Calculated properties

- tetragonal Ba2TiSnS6 in P4mm: r²SCAN energy of formation -1.5 eV per atom
- monoclinic VZr2SSe5 in Cm: rev-vdW-DF2 energy of formation -1.2 eV per atom
- Ca2ZnSn in Fm-3m: GGA-PBEsol energy of formation -0.5 eV per atom
- rhombohedral IrPt in R-3m: GGA-PBEsol energy of formation 0.1 eV per atom
- tetragonal CsAgCdS2 in I-4m2: SevenNet-0 (machine-learned potential) energy of formation -0.7 eV per atom
- tetragonal iron tellurate in P42/mnm: GGA-PBEsol (remark: doubtful) energy of formation -1.2 eV per atom
- orthorhombic Ba4MnCuSi6 in Fmm2: LDA (remark: not the ground state; doubtful: it includes the strain energy of another functional's geometry) energy of formation -0.3 eV per atom
- orthorhombic Zr2NbMoS8 in Imm2: rVV10 energy of formation -1.2 eV per atom